DFT results

* CuAu-ordered GaAlAs₂ (P4̄m2, tetragonal), uniaxial [100] strain of +3%: DFT (LDA) effective mass of electrons 0.14 mₑ